Compound, Symmetry, Case, Theory, Remark, Magnetic moment per atom [μB/atom]
Hf4CoAg intermetallic, "P4/mmm, No. 123", -, LDA, -, 0.0
rubidium thulium oxide RbTmO2, "R-3m, No. 166", "(11-20) face, 3.4 Å film", GGA-PBEsol, -, 0.5
Co2P2O7, "P21/c, No. 14", -, MS-PBEl, not the ground state, 0.5
Pd2Co8Ni intermetallic, "C2/m, No. 12", -, HSE06, doubtful: the cell isn't fully relaxed, 1.7
YMn2Ga4 intermetallic, "I4/mmm, No. 139", "(101) face, 8.0 Å film", HSEsol, -, 1.1
TaCo2Ni intermetallic, "I-4m2, No. 119", "(100) face, 7.2 Å film", vdW-DF-cx, -, 0.3
Ta3MnIr4 intermetallic, "Cmmm, No. 65", -, r²SCAN, -, 0.2
Ir4Co5, I4/mmm, "(100) surface, 7.7 Å film", HSE06, -, 1.6